DFT results

At the r²SCAN level, the Co vacancy on Si-terminated fluorite CoSi2(311) (non-reconstructed surface, lowest-γ termination) (remark: not checked against measurements; the vibrations may not be converged with the k-points; a lower path may exist; a lower form of the defect may exist; may depend on the cell's size; this ideal face wouldn't be stable in equilibrium) shows a jump attempt frequency along [0-11] in Vineyard's harmonic transition state theory of 6.3 THz.
According to r²SCAN, the Ti adatom on Al-terminated Cmmm Al2Ti(001) (unreconstructed, most stable termination, a < b) (remark: not checked against measurements; its lowest form is Ti on Al's site plus Al adatom; uses lower magnetic states in which it wasn't relaxed; this ideal face wouldn't be stable in equilibrium) has a Vineyard attempt frequency across [100] of 220 THz and a ν_imag at the saddle point (magnitude), across [100] of 2.5 THz.
At the r²SCAN level, the surface vacancy V_Rh on Rh/Si-terminated RhSi(100) (B20 structure) (non-reconstructed surface, lowest-γ termination) (remark: not checked against measurements) shows a Vineyard attempt frequency (along the slower of two perpendicular surface axes) of 22 THz and a magnitude of the saddle's imaginary frequency (along the slower of two perpendicular surface axes) of 1.7 THz.
According to r²SCAN, the Ni adatom on Al/Ni-terminated D513 Ni2Al3(01-11) (non-reconstructed surface, lowest-γ termination) (remark: not checked against measurements; a lower form of the defect may exist; uses lower magnetic states in which it wasn't relaxed; this ideal face wouldn't be stable in equilibrium) has a Vineyard attempt frequency across [100] of 17 THz and a ν_imag at the saddle point (magnitude), across [100] of 2.7 THz.